{"compound": "hexagonal Mg3CuAl3Ge2", "space_group": "P-62m, No. 189", "method": "SCAN+rVV10", "average DOS within approximately ±0.2 eV of the Fermi level [states/eV per atom]": 0.290}
{"compound": "TiZnIn2", "space_group": "P4/mmm", "system": "on the lattice of ScZnIn2", "method": "DFT (PBEsol)", "average DOS within approximately ±0.2 eV of the Fermi level [states/eV per atom]": 0.404}
{"compound": "CuSnAsSb", "space_group": "R3m", "method": "DFT (PBEsol)", "average DOS within approximately ±0.2 eV of the Fermi level [states/eV per atom]": 0.471, "Fermi velocity averaged over the Fermi surface [10⁵ m/s]": 5.594, "GH [GPa]": 12.62, "Young's modulus (Voigt–Reuss–Hill average) [GPa]": 35.18, "elastic stiffness constant C11 [GPa]": 75.64, "elastic stiffness constant C12 [GPa]": 51.72}
{"compound": "Ta3ZrW2", "space_group": "P4/mmm", "method": "r2SCAN-L", "average DOS within approximately ±0.2 eV of the Fermi level [states/eV per atom]": 1.010}
{"compound": "trigonal AgZr", "space_group": "P-3m1, No. 164", "method": "LAK", "remark": "doubtful: it relaxed to a cell whose proportions differ from the given one's by over 8%", "average DOS within approximately ±0.2 eV of the Fermi level [states/eV per atom]": 0.648, "Fermi velocity averaged over the Fermi surface [10⁵ m/s]": 3.206}
{"compound": "PdNiSi2", "space_group": "Pmm2", "method": "optB88-vdW", "average DOS within approximately ±0.2 eV of the Fermi level [states/eV per atom]": 0.302, "Fermi velocity averaged over the Fermi surface [10⁵ m/s]": 6.170}
{"compound": "orthorhombic BaInGa2Ge", "space_group": "Imm2, No. 44", "method": "HSEsol", "average DOS within approximately ±0.2 eV of the Fermi level [states/eV per atom]": 0.231}
{"compound": "cubic Ag2RuBr6", "space_group": "Fm-3m, No. 225", "system": "on the lattice of K2RuBr6", "method": "LAK", "average DOS within approximately ±0.2 eV of the Fermi level [states/eV per atom]": 0.519, "DOS spin polarization near EF [%]": -100, "maximum local spin moment [μB]": 1.470}
{"compound": "hexagonal Sc4Al3", "space_group": "P6/mmm, No. 191", "method": "DFT (PBEsol)", "average DOS within approximately ±0.2 eV of the Fermi level [states/eV per atom]": 1.226, "GH [GPa]": 44.53, "Young's modulus (Voigt–Reuss–Hill average) [GPa]": 111.9, "elastic stiffness constant C11 [GPa]": 151.8, "elastic stiffness constant C12 [GPa]": 46.44, "elastic stiffness constant C13 [GPa]": 45.29}
{"compound": "HgSn3Te3Se", "space_group": "Amm2", "system": "on the lattice of PbSn3Te3Se", "method": "HSE06 hybrid DFT", "average DOS within approximately ±0.2 eV of the Fermi level [states/eV per atom]": 0.025}
{"compound": "cubic ScTiMo4", "space_group": "F-43m, No. 216", "method": "vdW-DF", "average DOS within approximately ±0.2 eV of the Fermi level [states/eV per atom]": 0.803}
{"compound": "orthorhombic Ti3Mo5", "space_group": "Fmmm, No. 69", "method": "HSEsol", "average DOS within approximately ±0.2 eV of the Fermi level [states/eV per atom]": 0.838}
{"compound": "tetragonal Mg3RhAg2", "space_group": "P4/mmm, No. 123", "method": "r2SCAN+SOC", "average DOS within approximately ±0.2 eV of the Fermi level [states/eV per atom]": 0.284}
{"compound": "orthorhombic TaWMo", "space_group": "Amm2, No. 38", "method": "SG4", "average DOS within approximately ±0.2 eV of the Fermi level [states/eV per atom]": 0.465}
{"compound": "orthorhombic TaZr3Ga2", "space_group": "Fmm2, No. 42", "method": "HSE12", "remark": "doubtful: the average over energy may be far from the value at the Fermi level itself, and can even change the other way", "average DOS within approximately ±0.2 eV of the Fermi level [states/eV per atom]": 0.542}
{"compound": "tetragonal Ca4CuZn", "space_group": "P4/mmm, No. 123", "method": "HSEsol", "average DOS within approximately ±0.2 eV of the Fermi level [states/eV per atom]": 0.749}
{"compound": "orthorhombic CoAuIn", "space_group": "Imma, No. 74", "method": "r2SCAN meta-GGA", "average DOS within approximately ±0.2 eV of the Fermi level [states/eV per atom]": 0.801, "GH [GPa]": 55.14, "Young's modulus (Voigt–Reuss–Hill average) [GPa]": 143.9, "Poisson's ratio (Hill)": 0.305, "vL (polycrystal) [km s⁻¹]": 4.163, "polycrystalline shear wave velocity [km s⁻¹]": 2.204}
{"compound": "cubic V (vanadium)", "space_group": "Im-3m, No. 229", "system": "-1.5% uniaxial strain along [111]", "method": "DFT-LDA", "remark": "doubtful: the average over energy may be far from the value at the Fermi level itself, and can even change the other way", "average DOS within approximately ±0.2 eV of the Fermi level [states/eV per atom]": 1.793}
{"compound": "tetragonal AuMgCu2", "space_group": "P4/mmm, No. 123", "method": "DFT-LDA", "average DOS within approximately ±0.2 eV of the Fermi level [states/eV per atom]": 0.293, "Fermi velocity averaged over the Fermi surface [10⁵ m/s]": 9.944}
{"compound": "Pd8TeS", "space_group": "P-4", "system": "-2.4% biaxial strain in the (001) plane, other dimensions held", "method": "HSE12s", "average DOS within approximately ±0.2 eV of the Fermi level [states/eV per atom]": 0.322, "E_strained − E_unstrained [meV/atom]": 19.29, "mean in-plane stress σ∥ (positive = tensile) [GPa]": -8.749}
{"compound": "Sn2Cd3Se2Te3", "space_group": "R3m", "system": "on the lattice of Sn2Ge3Se2Te3", "method": "r2SCAN meta-GGA", "average DOS within approximately ±0.2 eV of the Fermi level [states/eV per atom]": 0.136}
{"compound": "Nb2Cr3Mo", "space_group": "R-3m", "system": "+1% biaxial strain in the (0001) plane", "method": "rev-vdW-DF2", "average DOS within approximately ±0.2 eV of the Fermi level [states/eV per atom]": 1.290}
{"compound": "Sr2ZnCd3Ge2Si2", "space_group": "C2", "method": "SG4", "average DOS within approximately ±0.2 eV of the Fermi level [states/eV per atom]": 0.297}
{"compound": "orthorhombic ZrGe2 (zirconium digermanide)", "space_group": "Cmcm, No. 63", "method": "SOGGA", "average DOS within approximately ±0.2 eV of the Fermi level [states/eV per atom]": 0.258}